r2SCAN meta-GGA gives Na2CrO4 in R-3 a cell length a of 14.79 Å, a c-axis lattice parameter of 9.931 Å, a density ρ of 2.574 g/cm^3, a mean nearest-neighbor separation of 1.825 Å, a shortest center-to-vertex distance in the O coordination polyhedron of 1.636 Å and a longest O bond length in the first coordination shell of 1.650 Å. In experiments on Na2CrO4 (Cmcm), the density is 2.72 g/cm³.

DFT-LDA predicts that CaLi4P2 in Cmmm has a mean atomic volume of 16.7 Å^3/atom.